First-principles data

Formula & Case & Theory & Remark & Activation energy E$_a$ from the lowest-energy pre-reaction state at the bond [eV] \\
\hline
amorphous-phase WO$_3$ & reaction W-O + H2S → W-SH + H-O of one molecule with one W-O bond, at the bond with the lowest transition state found & PBE0-D3(BJ) on r²SCAN+rVV10 geometries & barely checked against measurements; a learned potential made the glass; its cells are open ones, with large voids; probably about 0.2 eV too low, to judge by coupled cluster on molecules; the search is unsure in glasses with a metal; the attacked bond doesn't fully break; includes the molecule's move from another atom, where it may react more easily & 0.59 \\